Calculated properties

[PBEsol] Ta3Mo3ZnGe (space group R3) (remark: doubtful: it includes the strain energy of another functional's geometry): formation energy per atom = -0.12 eV/atom